Computed values

crystal	system	functional	remark	solute segregation energy, referenced to a substitutional site in bulk Cu (negative values favour segregation) [eV]
fcc Cu Σ27(115)[1-10] symmetric tilt grain boundary with a solute Ta atom	segregation site: most compressed Cu, boundary area per solute atom = 1.00 nm²	r2SCAN	this method missed its lab check	0.35